crystal & system & theory & remark & result \\
\hline
gas-phase reaction Al(N(CH3)2)2(dmap) → AlH(N(CH3)2)(dmap) + CH3NCH2 & dmap: 1-dimethylamino-2-propoxide & PBE0-D3(BJ) & the same calculation in ωB97M-V missed its lab check on main-group barriers & single-step activation enthalpy at 298 K 209.5 kJ mol⁻¹; activation entropy ΔS‡ at 298 K, 1 bar, one step -7 J/(mol K) \\
gas-phase reaction Al(CH3CH(CH2)CH3)Cl2 → Al(CH3)Cl2 + CH3CHCH2 & - & optB88-vdW//PBE0-D3(BJ) & the same calculation in ωB97M-V missed its lab check on main-group barriers & single-step activation enthalpy at 298 K 130.7 kJ mol⁻¹ \\
the gas-phase reaction Co(acac)2 + HF → CoF(acac) + Hacac & acac: acetylacetonato & PBE0-D3(BJ) & not checked against measurements; the saddle lies below the separated products; the barrier from the reactants' complex may be much higher & ΔH‡ (298 K), one step, relative to separated reactants 3.0 kJ mol⁻¹; activation entropy at 298 K and 1 bar for a single step, relative to separated reactants -129 J/(mol K) \\
gas-phase silylation TiCpCl3 + SiH4 → Ti(SiH3)Cl3 + CpH & - & PBE0-D3(BJ)//ωB97X-D3(BJ) & not checked against measurements & enthalpic barrier at 298 K from infinitely separated reactants along the singlet reaction path 242.2 kJ mol⁻¹ \\
the gas-phase reaction Rh(MeCp)(cod) + H2 → RhH(cod) + MeCpH & cod: 1,5-cyclooctadiene & ωB97M(2)//PBE0-D3(BJ) & not checked against measurements; the saddle lies below the separated products; oxidative addition wasn't searched & ΔH‡ (298 K), one step, relative to separated reactants 173.2 kJ mol⁻¹ \\
gas-phase reaction Hf(CH3)2Cp2 + Si(NH2)4 → Hf(NHSi(NH2)3)(CH3)2Cp + CpH & second reactant: a molecular model of an amino group; surface modeled: silicon nitride & ωB97M-V//ωB97X-D3(BJ) & not checked against measurements; another of the model's groups binds in the highest saddle, which may lie too low & enthalpic barrier at 298 K from infinitely separated reactants along the singlet reaction path 97.9 kJ mol⁻¹ \\
gas-phase reaction PdCp(allyl) + H2 → PdCpH + propene & - & PBE0-D3(BJ) & not checked against measurements; oxidative addition wasn't searched & ΔH‡ (298 K), one step, relative to separated reactants 120.3 kJ mol⁻¹; activation entropy at 298 K and 1 bar for a single step, relative to separated reactants -107 J/(mol K) \\
the gas-phase reaction WCl5 + HF → WFCl4 + HCl & - & ωB97M-V//PBE0-D3(BJ) & not checked against measurements; spin-orbit coupling is treated only roughly; the barrier from the reactants' complex may be much higher & ΔH‡ (298 K), one step, relative to separated reactants 9.9 kJ mol⁻¹; Gibbs free energy of activation at 298 K and 1 bar (one step, relative to separated reactants) 52 kJ mol⁻¹; Gibbs free energy of activation at 500 K and 1 bar (one step, relative to separated reactants) 80 kJ mol⁻¹; Gibbs free energy of activation at 700 K and 1 bar (one step, relative to separated reactants) 108 kJ mol⁻¹ \\
bimolecular gas-phase exchange SiH$_{3}$N(CH$_{3}$)$_{2}$ + AlI$_{3}$ → SiH$_{2}$IN(CH$_{3}$)$_{2}$ + AlHI$_{2}$ & - & r2SCAN-D4//ωB97X-D3(BJ) & not checked against measurements; the saddle lies below the separated products & enthalpic barrier at 298 K from infinitely separated reactants along the singlet reaction path 16.8 kJ mol⁻¹ \\
gas-phase reaction SeEt2 + H2O → SeEt(OH) + C2H6 & - & r2SCAN-D4//PBE0-D3(BJ) & not checked against measurements; the barrier from the reactants' complex may be much higher & ΔH‡ (298 K), one step, relative to separated reactants 319.5 kJ mol⁻¹ \\
the gas-phase protolysis Mo(N(CH3)2)4 + HCl → Mo(N(CH3)2)3Cl + HN(CH3)2 & - & PW6B95-D3(BJ)//ωB97X-D3(BJ) & the same calculation in ωB97M-V missed its lab check on activation energies & enthalpic barrier at 298 K from infinitely separated reactants along the singlet reaction path -7.6 kJ mol⁻¹ \\
gas-phase reaction SeH(hmds) → Se + SiMe3(NHSiMe3) & hmds: bis(trimethylsilyl)amido & CCSD(T)//PBE0-D3(BJ) & not checked against measurements; the products need a change of spin & single-step enthalpy barrier at 298 K 135.8 kJ mol⁻¹ \\
gas-phase reaction TiBr4 + NH3 → TiBr3(NH2) + HBr & - & r2SCAN-D4//PBE0-D3(BJ) & not checked against measurements; the saddle lies below the separated products; the barrier from the reactants' complex may be much higher & ΔH‡ (298 K), one step, relative to separated reactants 65.1 kJ mol⁻¹ \\
gas-phase reaction As(NEt2)3 + NH3 → As(NH2)(NEt2)2 + HNEt2 & - & r2SCAN-D4//PBE0-D3(BJ) & not checked against measurements; the barrier from the reactants' complex may be much higher & ΔH‡ (298 K), one step, relative to separated reactants 114.3 kJ mol⁻¹ \\
gas-phase protolysis Ir(acac)(cod) + N2H4 → Ir(NH2NH)(cod) + Hacac & Hacac: acetylacetone (enol), acac: acetylacetonate, cod: 1,5-cyclooctadiene & PBE0-D3(BJ)//ωB97X-D3(BJ) & the same calculation in ωB97M-V missed its lab check on activation energies; the saddle lies below the separated products & enthalpic barrier at 298 K from infinitely separated reactants along the singlet reaction path 64.5 kJ mol⁻¹ \\
gas-phase reaction MoOF4 + Si(NH2)4 → MoO(NH2)F3 + SiF(NH2)3 & second reactant: a molecular model of an amino group; surface modeled: silicon nitride & ωB97M-V//ωB97X-D3(BJ) & not checked against measurements & enthalpic barrier at 298 K from infinitely separated reactants along the singlet reaction path -12.0 kJ mol⁻¹ \\
homogeneous gas reaction WO₂Cl₂ + H₂ → W(OH)₂Cl₂ (addition route) & - & PW6B95-D3(BJ)//ωB97X-D3(BJ) & not checked against measurements; strong spin-orbit coupling is left out & enthalpic barrier at 298 K from infinitely separated reactants along the singlet reaction path 243.5 kJ mol⁻¹ \\
gas-phase reaction Ta(vinyl)F4 → TaHF4 + C2H2 & - & r2SCAN-D4//PBE0-D3(BJ) & not checked against measurements; the saddle lies below the separated products & single-step enthalpy barrier at 298 K 203.8 kJ mol⁻¹ \\
formation of MoBr$_{3}$ and CH$_{3}$Br from MoBr$_{4}$ and CH$_{3}$ via gas-phase abstraction & - & PBE0-D3(BJ)//ωB97X-D3(BJ) & the same calculation in ωB97M-V missed its lab check on activation energies & enthalpy change from separated reactants to the quartet-path TS at 298 K 11.3 kJ mol⁻¹ \\
H + SiCl(CH$_{3}$)$_{3}$ → H$_{2}$ + SiCl(CH$_{2}$)(CH$_{3}$)$_{2}$ (abstraction, gas phase) & - & PBE0-D3(BJ)//ωB97X-D3(BJ) & the same calculation in ωB97M-V missed its lab check on activation energies & activation enthalpy at 298 K relative to the separated reactants on the doublet surface 26.1 kJ mol⁻¹ \\
TiBr$_{4}$ + (CH$_{3}$)$_{3}$CNH$_{2}$ → Ti((CH$_{3}$)$_{3}$CNH)Br$_{3}$ + HBr (protonolysis, gas phase) & - & ωB97M-V//ωB97X-D3(BJ) & this method missed its lab check on activation energies & enthalpic barrier at 298 K from infinitely separated reactants along the singlet reaction path 50.0 kJ mol⁻¹ \\
the gas-phase reaction Al(C2H5)2(CH3O) → AlH(C2H5)(CH3O) + C2H4 & - & r2SCAN-D4//PBE0-D3(BJ) & the same calculation in ωB97M-V missed its lab check on main-group barriers & single-step activation enthalpy at 298 K 131.3 kJ mol⁻¹ \\
gas-phase reaction TaBr5 + H2O → TaBr4(OH) + HBr & - & ωB97M-V//PBE0-D3(BJ) & not checked against measurements; the barrier from the reactants' complex may be much higher & ΔH‡ (298 K), one step, relative to separated reactants 9.3 kJ mol⁻¹; Gibbs free energy of activation at 298 K and 1 bar (one step, relative to separated reactants) 52 kJ mol⁻¹; Gibbs free energy of activation at 500 K and 1 bar (one step, relative to separated reactants) 82 kJ mol⁻¹; Gibbs free energy of activation at 700 K and 1 bar (one step, relative to separated reactants) 111 kJ mol⁻¹ \\
gas-phase ligand exchange Pt(acac)2 + AlH(CH3)2 → PtH(acac) + Al(acac)(CH3)2 & acac: acetylacetonate & PBE0-D3(BJ)//ωB97X-D3(BJ) & not checked against measurements & enthalpic barrier at 298 K from infinitely separated reactants along the singlet reaction path -19.6 kJ mol⁻¹ \\
the gas-phase silylation Ni(CH2CHCH2)Cp + SiH2Cl2 → Ni(SiHCl2)Cp + CH3CHCH2 & - & ωB97M-V//ωB97X-D3(BJ) & not checked against measurements; part of the path wasn't followed, so the barrier may be higher & enthalpic barrier at 298 K from infinitely separated reactants along the singlet reaction path 54.4 kJ mol⁻¹ \\
gas-phase reaction MoO2(Me-amd)2 + NH3 → MoO2(NH2)(Me-amd) + HMe-amd & Me-amd: N,N'-dimethylacetamidinato & r2SCAN-D4//PBE0-D3(BJ) & not checked against measurements; the saddle lies below the separated products; the barrier from the reactants' complex may be much higher & ΔH‡ (298 K), one step, relative to separated reactants 8.4 kJ mol⁻¹ \\
gas-phase silylation Ti(N(CH3)2)2Cl2 + SiH4 → Ti(N(CH3)2)2(SiH3)Cl + HCl & - & PW6B95-D3(BJ)//ωB97X-D3(BJ) & not checked against measurements & enthalpic barrier at 298 K from infinitely separated reactants along the singlet reaction path 182.2 kJ mol⁻¹ \\
gas-phase reaction AlMe3 + HF → AlMe2F + CH4 & - & PBE0-D3(BJ) & not checked against measurements; the reactants first form a complex; the barrier from the reactants' complex may be much higher & ΔH‡ (298 K), one step, relative to separated reactants -31.7 kJ mol⁻¹; activation entropy at 298 K and 1 bar for a single step, relative to separated reactants -140 J/(mol K) \\
gas-phase reaction SeH(vinyl) → SeH2 + C2H2 & - & ωB97M-V//PBE0-D3(BJ) & not checked against measurements & single-step enthalpy barrier at 298 K 338.1 kJ mol⁻¹; one-step activation free energy at 298 K and 1 bar 332 kJ mol⁻¹; one-step activation free energy at 500 K and 1 bar 327 kJ mol⁻¹; one-step activation free energy at 700 K and 1 bar 322 kJ mol⁻¹ \\
the gas-phase abstraction Ru(dmbd)(CO)3 + H → Ru(CH3C(CH2)C(CH2)CH2)(CO)3 + H2 & dmbd: 2,3-dimethylbutadiene & PBE0-D3(BJ)//ωB97X-D3(BJ) & the same calculation in ωB97M-V missed its lab check on activation energies & activation enthalpy at 298 K relative to the separated reactants on the doublet surface 19.3 kJ mol⁻¹ \\
gas-phase reaction Al(C2H5)2(CH3O) → AlH(C2H5)2 + HCHO & - & rev-vdW-DF2//PBE0-D3(BJ) & the same calculation in ωB97M-V missed its lab check on main-group barriers; the saddle lies below the separated products & single-step activation enthalpy at 298 K 170.0 kJ mol⁻¹ \\
gas-phase reaction InEt3 + H2O → InEt2(OH) + C2H6 & - & r2SCAN-D4//PBE0-D3(BJ) & not checked against measurements; the barrier from the reactants' complex may be much higher & ΔH‡ (298 K), one step, relative to separated reactants 12.2 kJ mol⁻¹ \\